Formula & Space group & Method & Result & expt. \\
\hline
titanium dioxide & Pbcn, No. 60 & r²SCAN, over all directions & electron effective mass 1.78 m_0 & TiO2 (anatase, I41/amd): electron mass 1 m_e (single crystal) \\
BaO$_8$TeV$_2$ & P2$_1$/c, No. 14 & HSE06 hybrid DFT & computed energy band gap 3.89 eV & - \\